DFT results

At the r2SCAN level, Zr impurity at the hcp-Ru Σ13(31-40)[0001] STGB (Ru substitutional site, 2.2 Å off the boundary plane, 1 solute/0.83 nm²) (remark: this method missed its lab check) shows a ΔE_seg (bulk Ru substitutional reference, negative = exothermic segregation) of -0.83 eV.